crystal  symmetry  theory  result
Cd2OTe  I-42d, tetragonal  HSE06  calculated band-gap energy 0.44 eV
Y3Pt4Si4  Immm, orthorhombic  r2SCAN  ρλ figure of merit along the worst transport axis 39.5 ×10⁻¹⁶ Ω m²
Ba2LaIr  R3m, rhombohedral  r2SCAN  ε″ (interband, 0.5 eV) 41; ε″ (interband, 0.75 eV) 27; ε″ (interband, 1 eV) 20; ε″ (interband, 1.25 eV) 17; ε″ (interband, 1.5 eV) 14; ε″ (interband, 2 eV) 11
HoCo3Cu2  P6/mmm, hexagonal  r2SCAN  electric field gradient V_zz at Co 4.97 ×10²¹ V/m²; EFG asymmetry parameter η at the Co site 0.42; absolute value of the nuclear quadrupole coupling constant of cobalt 50.5 MHz; frequency of the uppermost Co NQR line 10.6 MHz; electric field gradient V_zz at Cu -5.85 ×10²¹ V/m²; EFG asymmetry parameter η at the Cu site 0.00
LaMgSn  P4/nmm, tetragonal  r2SCAN  magnitude of m_s(La) with SOC 0.32 μB; net μ_spin (SOC) 0.86 μB per formula unit
KCuNpS3  Cmcm, orthorhombic  r2SCAN  magnitude of m_s(Np) with SOC 2.83 μB; net μ_spin (SOC) 2.88 μB per formula unit
(NH4)2ZnF4  P2_1/c, monoclinic  r2SCAN+rVV10  ΔE_f -1.30 eV/atom
Y2ScAu3  P4/mmm, tetragonal  r2SCAN  reflectance at 450 nm 29 %; reflectance at 550 nm 35 %; reflectance at 633 nm 50 %; reflectance at 650 nm 54 %